{"compound": "bare C54 TiSi₂(001) surface", "system": "reaction C5H13O2Si* → C3H7* + C2H6O2Si* at a full inhibitor layer of trimethoxy(propyl)silane (bound by Si(nPr)(OMe)3 → SiC5H13O2* + CH3O*; 1.3 per nm²), supercell area of 1.57 nm²", "method": "r2SCAN+rVV10", "remark": "the slab has a lower form", "dTS(Si–C) of the bond cleaved in the reaction [Å]": 2.36, "TS imaginary frequency (lower bound) [1/cm]": 253, "ZPE contribution to the barrier height [eV]": -0.05}